Computed values

- chlorine substituting for oxygen in amorphous InGaZnO4, O site with Ga–O = 1.82 Å, Zn–O = 2.01 Å and In–O = 2.11 Å before defect formation: HSE06 (relaxed in HSE06) (remark: a learned potential made the glass; not checked against measurements; one site in one model) Fermi level, counted upwards from the conduction band minimum, at which the ion takes two electrons and parts into a neutral O vacancy and a distant ion (charge +1) 0.35 eV